Calculated properties

We ran RPBE on intermetallic LaPtCuSn2 (101) [P4/nmm, no. 129] and found that its DFT-RPBE adsorption energy E_ads of C is 2.98 eV, its ΔE_ads(CH3) at the RPBE level is 0.72 eV and its RPBE adsorption energy of C relative to that of CH3 is 2.26 eV. When the (100) surface of LaNi2Al3 [Cmcm] is calculated with RPBE, the DFT-RPBE adsorption energy E_ads of C is 1.27 eV.